Computed values

[transition-state theory on HSE06-D3(BJ)//r²SCAN+rVV10] amorphous Al2O3 bearing 7.2 fluorine atoms per square nanometer, reaction RuCp2 → Ru(C5H5)* + C5H5* (RuCp2 = bis(cyclopentadienyl)ruthenium), 1.11 nm² cell, gas at 10 Pa (remark: r2SCAN+rVV10 missed its lab check on sticking probabilities; a lower path may exist; a structure isn't fully relaxed; one patch of a glass that a learned potential made; the product can fall back, so it assumes a further step that takes 1 s; the slab has a lower form): log10(net TOF / s⁻¹) at 150 °C, without competing reactions = -34.8, log10(net TOF / s⁻¹) at 250 °C, without competing reactions = -30.6, log10(net TOF / s⁻¹) at 350 °C, without competing reactions = -27.7, log10(net TOF / s⁻¹) at 450 °C, without competing reactions = -25.6
[transition-state theory on ωB97M-V//r²SCAN+rVV10] OH-terminated amorphous SiO2 (4.1 OH nm⁻²), reaction O-H* + Ru(tmm)(CO)3 → O-Ru(CO)3(tmm·H)* (Ru(tmm)(CO)3 = tricarbonyl(trimethylenemethane)ruthenium) at a full inhibitor layer of (dimethylamino)dimethyl(octyl)silane (bound by SiMe2(nOct)(NMe2) + H* → SiC10H23* + C2H7N; 2.8 per nm²), 1.45 nm² cell, gas at 10 Pa (remark: not checked against measurements; from a constrained structure, not a true saddle; one patch of a glass that a learned potential made; the slab has a lower form; with estimated vibrations): Arrhenius parameter Ea for the rate constant from the adsorbed state at 250 °C = 3.82 eV, log10 of the rate constant from the adsorbed state in s⁻¹ at 250 °C = -24.9, base-10 logarithm of the reactive sticking coefficient, 250 °C = -35.2
[transition-state theory on r²SCAN+rVV10] clean TiN(100) surface, reaction HfCl4 → HfCl3* + Cl* at a full inhibitor layer of acetylacetone (enol) (bound by Hacac → C5H7O2* + ½ H2; 3.4 per nm²), 1.78 nm² cell, gas at 10 Pa (remark: not checked against measurements; from a constrained structure, not a true saddle; the top may be a constrained point on the way into the layer; with estimated vibrations): Arrhenius parameter Ea for the rate constant from the adsorbed state at 250 °C = 0.74 eV, log10 of the rate constant from the adsorbed state in s⁻¹ at 250 °C = 4.5, log10 of the back-reaction rate constant in s⁻¹ at 250 °C = 8.3, log10(forward TOF / s⁻¹) at 250 °C, without the back reaction = -5.2
[optB88-vdW//r²SCAN+rVV10] W(110) surface covered by half a monolayer of oxygen on triply coordinated sites in a (2×1) pattern, reaction C4H9S* → C4H8 + S* + H* at a full inhibitor layer of butanethiol (bound by BuSH → C4H9S* + ½ H2; 5.3 per nm²), 1.70 nm² cell (remark: r2SCAN+rVV10 missed its lab check on layers' densities and losses; a higher saddle may lie on the way): activation barrier = 1.78 eV
[r²SCAN+rVV10] bare Cu(100) surface, reaction Ru(tmm)(CO)3 → Ru(tmm)(CO)2* + CO* (Ru(tmm)(CO)3 = tricarbonyl(trimethylenemethane)ruthenium) at a full inhibitor layer of aniline (bound by aniline → C6H6N* + ½ H2; 3.9 per nm²), less one molecule per cell,, 1.01 nm² cell (remark: the inhibitors move aside, over an unknown barrier): interatomic distance between the reacting ruthenium and carbon atoms at the transition state = 2.59 Å, interatomic distance between the reacting ruthenium and copper atoms at the transition state = 2.68 Å, interatomic distance between the reacting carbon and copper atoms at the transition state = 1.87 Å
[transition-state theory on optB88-vdW//r²SCAN+rVV10] aminated monoclinic HfO2(001) with 3.8 × 10¹⁴ cm⁻² bridging NH2 and 3.8 × 10¹⁴ cm⁻² bridging OH, reaction N-H* + MoO2Cl2 → N-MoO2Cl* + HCl at a full inhibitor layer of aniline (bound by aniline + NH2* → C6H6N* + NH3; 3.8 per nm²), less one molecule per cell,, 1.06 nm² cell, gas at 10 Pa (remark: not checked against measurements; the slab has a lower form; with estimated vibrations): Ea for desorption of the gaseous product (Arrhenius, 400 °C) = 0.55 eV, log10 of the desorption rate constant of the gaseous product in s⁻¹ at 400 °C = 11.4
[r²SCAN+rVV10] bare Ru(0001), reaction RuO4 → RuO4* (between the inhibitors) at a full inhibitor layer of 1-octanethiol (bound by OctSH → C8H17S* + ½ H2; 5.7 per nm²), 1.57 nm² cell (remark: not checked against measurements; the adsorbed precursor is ionized, so this holds only at about one per cell; the inhibitors move aside, over an unknown barrier; the top may be a constrained point on the way into the layer): barrier height measured from the adsorbed state = 0.60 eV
[r²SCAN+rVV10] OH-terminated amorphous InGaZnO4 (6.9 OH nm⁻²), RuO4 adsorbed, 1.16 nm² cell (remark: not checked against measurements; one patch of a glass that a learned potential made; the slab has a lower form): non-dissociative adsorption energy (negative if bound) = -0.91 eV
[r²SCAN+rVV10] amorphous Ta2O5 with 4.7 OH per nm², carrying the product of O-H* + MoCp2H2 → O-MoH(C5H5)2* + H2, reaction MoH(C5H5)2* + H2 → MoH2(C5H5)* + CpH, 1.27 nm² cell (remark: one patch of a glass that a learned potential made; the precursor's own reaction is doubtful; the slab has a lower form): newly formed Mo-H bond length in the product = 1.67 Å
[transition-state theory on optB88-vdW//r²SCAN+rVV10] disordered RuO2 layer on Ru(0001), with 3.8 OH per nm² (a model of ruthenium's native oxide), reaction Ru(tmm)(CO)3 → Ru(tmm)(CO)2* + CO (Ru(tmm)(CO)3 = tricarbonyl(trimethylenemethane)ruthenium) at a full inhibitor layer of butylphosphonic acid (bound by BuPO3H2 + OH* → PC4H10O3* + H2O; 3.8 per nm²), less one molecule per cell,, 1.57 nm² cell, gas at 10 Pa (remark: not checked against measurements; from a constrained structure, not a true saddle; its electronic state is in doubt; one patch of a glass that a learned potential made; the reference layer relaxed to a lower form; with estimated vibrations): log10 of the rate constant from the adsorbed state in s⁻¹ at 250 °C = -22.2
[transition-state theory on rev-vdW-DF2//r²SCAN+rVV10] OH-terminated a-WO3 (4.1 OH/nm²) as a model for tungsten native oxide, HfCl4 adsorbed on a full inhibitor layer of butylphosphonic acid (bound by BuPO3H2 + OH* → PC4H10O3* + H2O; 1.4 per nm²), less one molecule per cell,, 1.46 nm² cell, gas at 10 Pa (remark: not checked against measurements; one patch of a glass that a learned potential made; with estimated vibrations): base-10 logarithm of the equilibrium fractional coverage of the intact adsorbate at 250 °C, without reactions = -4.4
[HSE06-D3(BJ)//r²SCAN+rVV10] hydroxylated hexagonal La2O3(0001), with 10.0 OH per nm², reaction MoO2Cl2 → MoO2Cl* + Cl* at a full inhibitor layer of aniline (bound by aniline + OH* → C6H6N* + H2O; 3.3 per nm²), less one molecule per cell,, 1.20 nm² cell (remark: not checked against measurements; the slab has a lower form; the surface has many forms, and lower ones may exist): reaction energy to the adsorbed products, relative to the separated reactants = -1.76 eV
[r²SCAN+rVV10] wurtzite CoO(0001) with 5.7 bridging OH per nm² (a model of cobalt's native oxide), carrying the product of Ru(dmbd)(CO)3 → Ru(dmbd)(CO)2* + CO, reaction Ru(dmbd)(CO)2* + H2 → RuH(CO)2(dmbd·H)*, 1.40 nm² cell (remark: not checked against measurements): barrier height measured from the adsorbed state = 1.42 eV, ETS relative to the separated reactants = 1.31 eV, ΔEr for forming the adsorbed products from the non-interacting reactants, with the surface annealed = -0.24 eV
[optB88-vdW//r²SCAN+rVV10] bare Pt(111) surface, reaction [C4H10O3P]* + Ru(tmm)(CO)3 → [C4H10O3P]Ru(tmm)(CO)2* + CO (Ru(tmm)(CO)3 = tricarbonyl(trimethylenemethane)ruthenium) at a full inhibitor layer of butylphosphonic acid (bound by BuPO3H2 → PC4H10O3* + ½ H2; 4.8 per nm²), less one molecule per cell,, 1.67 nm² cell (remark: not checked against measurements; the reference layer relaxed to a lower form): reaction energy to the adsorbed products, relative to the separated reactants = 0.62 eV, net reaction energy with reactants and products at infinite separation = 0.93 eV
[transition-state theory on HSE06-D3(BJ)//r²SCAN+rVV10 (no better than guessing on published processes)] H-passivated Si(110) surface, one H on each outermost Si atom, against amorphous SiO2 with an OH density of 4.1 per nm², initial uptake of (cyclopentadienyl)tris(dimethylamido)hafnium with no inhibitor, precursor at 10 Pa (remark: r2SCAN+rVV10 missed its lab check on sticking probabilities; first steps on ideal surfaces, not a film's selectivity; one patch of a glass that a learned potential made; the slab has a lower form; this approach missed its lab check on selectivity; uptake on H-terminated Si(110) may be too high): log10[R(H/Si(110))/R(SiO2)] at T = 150 °C = -6.7, log10[R(H/Si(110))/R(SiO2)] at T = 250 °C = -6.7, log10[R(H/Si(110))/R(SiO2)] at T = 350 °C = -6.7
[optB88-vdW//r²SCAN+rVV10] hydroxylated wurtzite ZnO(0001), with 5.6 bridging OH per nm², tetrakis(dimethylamido)hafnium adsorbed on a full inhibitor layer of (dimethylamino)trimethylsilane (bound by SiMe3(NMe2) + H* → SiC3H9* + C2H7N; 2.8 per nm²), 1.44 nm² cell (remark: not checked against measurements; the polar slab has an unscreened field): non-dissociative adsorption energy (negative if bound) = -0.76 eV
[transition-state theory on r²SCAN+rVV10] bare TiC(100), reaction HfCp(NMe2)3 → C11H22HfN3* + H* (by C-H scission; HfCp(NMe2)3 = (cyclopentadienyl)tris(dimethylamido)hafnium), 1.21 nm² cell, gas at 10 Pa (remark: this method missed its lab check on sticking probabilities; with estimated vibrations): log10 of the forward prefactor in s⁻¹ at 250 °C, with the adsorbed state as the initial state = 12.8, log10 of the rate constant from the adsorbed state in s⁻¹ at 250 °C = 2.0
[transition-state theory on rev-vdW-DF2//r²SCAN+rVV10] Si(100)-(2×1), with one H on each dimer atom, carrying the product of Si-H* + MoO2Cl2 → Si-MoO2Cl* + HCl (with one of its O inserted into a bond of the surface), reaction MoOCl(μ-O)* + H2 → MoHCl(OH)(μ-O)*, 1.18 nm² cell, gas at 10 Pa (remark: not checked against measurements; a barrierless path may exist; a spin crossing wasn't calculated; its electronic state is in doubt; the path was followed in a higher electronic state; the precursor's own reaction is doubtful): Arrhenius parameter Ea for the rate constant from the adsorbed state at 250 °C = 1.14 eV, log10 of the rate constant from the adsorbed state in s⁻¹ at 250 °C = 2.2
[r²SCAN+rVV10] clean C54-TiSi2(001), MoO2Cl2 adsorbed on a full inhibitor layer of aniline (bound by aniline → C6H6N* + H*; 4.5 per nm²), less one molecule per cell,, 1.57 nm² cell (remark: not checked against measurements; a ligand has nearly transferred in the adsorbed state; includes a rearrangement of the surface; the slab has a lower form): non-dissociative adsorption energy (negative if bound) = -2.60 eV
[transition-state theory on optB88-vdW//r²SCAN+rVV10] bare Mo(110) surface, reaction C5H15N2Si* → CH3* + C4H12N2Si* at a full inhibitor layer of tris(dimethylamino)(methyl)silane (bound by SiMe(NMe2)3 → SiC5H15N2* + C2H6N*; 1.3 per nm²), 1.54 nm² cell (remark: r2SCAN+rVV10 missed its lab check on layers' densities and losses; a higher saddle may lie on the way; with estimated vibrations): Arrhenius activation energy for the forward reaction (250 °C) = 0.82 eV, log10 of the forward rate coefficient in s⁻¹ at 250 °C = 4.7, log10(forward TOF / s⁻¹) at 250 °C, without the back reaction = 4.7
[rev-vdW-DF2//r²SCAN+rVV10] amorphous Si3N4 with 4.3 NH2 and 4.3 NH per nm², reaction Si(NCO)4 → SiC4N4O4* (in which the surface's Si-N bond parts), 1.16 nm² cell (remark: r2SCAN+rVV10 missed its lab check on barriers; its edge-sharing tetrahedra may be unusually reactive; one patch of a glass that a learned potential made; the reference surface relaxed to a lower form; the slab has a lower form; the surface rearranged as it relaxed): ETS relative to the separated reactants = -0.12 eV
[optB88-vdW//r²SCAN+rVV10] Si0.5Ge0.5(100)(2×1) at 1 ML H coverage (one H on each dimer atom), tricarbonyl(2,3-dimethylbutadiene)ruthenium adsorbed, 1.22 nm² cell (remark: not checked against measurements; one random arrangement of the alloy): non-dissociative adsorption energy (negative if bound) = -0.73 eV
[transition-state theory on rev-vdW-DF2//r²SCAN+rVV10] amorphous MoO3 with 4.1 OH per nm² (a model of molybdenum's native oxide), carrying the product of O-H* + MoCl5 → O-MoCl4* + HCl (with that O pulled off the surface), reaction MoOCl4* + H2 → MoHCl4(OH)*, 1.46 nm² cell, gas at 10 Pa (remark: not checked against measurements; from a constrained structure, not a true saddle; one patch of a glass that a learned potential made; the precursor's own reaction is doubtful; the product can fall back, so it assumes a further step that takes 1 s; with estimated vibrations): log10(net TOF / s⁻¹) at 150 °C, without competing reactions = -22.1, log10(net TOF / s⁻¹) at 250 °C, without competing reactions = -19.8, log10(net TOF / s⁻¹) at 350 °C, without competing reactions = -18.2, log10(net TOF / s⁻¹) at 450 °C, without competing reactions = -17.1
[r²SCAN+rVV10] GaN(0001) surface terminated by OH on three quarters of the top Ga and by H2O on the remaining quarter, reaction O-H* + MoCl5 → O-MoCl4* + HCl, 1.05 nm² cell (remark: this method missed its lab check on barriers; a higher saddle may lie on the way; other bonds change too; the polar slab has an unscreened field; the slab has a lower form): ETS relative to the separated reactants = -0.76 eV
[rev-vdW-DF2//r²SCAN+rVV10] bare cubic TaN(100), distorted, reaction Hf(NMe2)4 → Hf(NMe2)3* + NMe2* (Hf(NMe2)4 = tetrakis(dimethylamido)hafnium) at a full inhibitor layer of ethanol (bound by EtOH → C2H5O* + ½ H2; 7.8 per nm²), less one molecule per cell,, 1.54 nm² cell (remark: not checked against measurements; a structure isn't fully relaxed; from a constrained structure, not a true saddle; its electronic state is in doubt; the ideal slab's distortion is peculiar to this cell; the inhibitors move aside, over an unknown barrier): ETS relative to the separated reactants = 3.57 eV, barrier height measured from the adsorbed state = 4.15 eV, inhibitor-induced shift in transition-state energy (inhibited minus uninhibited surface, each at its best site) = 6.06 eV